First-principles data

## gas-phase reaction SiH3(NEt2) → SiH3 + NEt2
PBE0-D3(BJ) results
Si-N distance to the leaving ligand in the reactant: 1.716 Å
total Wiberg-Mayer bond order to the leaving ligand: 0.90
relaxed force constant of the bond that breaks: 422 N/m
Bader charge on the leaving ligand in the reactant: -0.77 e
electronic dissociation energy to unrelaxed fragments: 384 kJ/mol

## gas-phase reaction SiH3(NSi2H6) → SiH3 + NSi2H6, NSi2H6: disilylamido
PBE0-D3(BJ) results
Si-N distance to the leaving ligand in the reactant: 1.735 Å
total Wiberg-Mayer bond order to the leaving ligand: 0.85
relaxed force constant of the bond that breaks: 389 N/m
Bader charge on the leaving ligand in the reactant: -0.79 e
electronic dissociation energy to unrelaxed fragments: 461 kJ/mol